First-principles data

| compound | case | method | remark | result |
|---|---|---|---|---|
| amorphous InGaZnO4 with a low mass density of 5.53 g cm⁻³ | O atom (bonded to 1 Ga and 3 Zn; 3.51 Å from the defect) at an O vacancy holding one H (charge -1; as H on metal; the missing O was bonded to 1 In, 1 Ga and 1 Zn; nearest metals Ga at 1.8 Å, Zn at 1.9 Å, In at 2.6 Å, Ga at 2.8 Å and Ga at 3.4 Å) | r2SCAN meta-GGA | such values missed their lab check; a learned potential made the glass; metals trap two of the electrons, and in HSE06 such forms are almost never as stable as charge +1 | quadrupole coupling C_Q of ¹⁷O -4.25 MHz; field-gradient asymmetry η 0.23 |
| Mo(110) with half a monolayer of O adsorbed at three-fold hollows in a (2×1) pattern | surface Mo atom (bonded to O and 10 Mo, and to N of the adsorbate; 1.1 Å below the adsorbate-free surface's top heavy atom) beside the adsorbed product of the step N2H4 → NHNH2* + H* (N2H4 dissociates at a bond to H), surface coverage 0.89 nm⁻² | PBEsol ΔSCF on r²SCAN+rVV10 geometries | the product may have lower forms | core-level Mo 3d5/2 binding energy (from the Fermi level, calibrated to one measured line) 228.02 eV; core-level Mo 3d5/2 binding-energy shift (relative to the substrate's own line) 0.12 eV |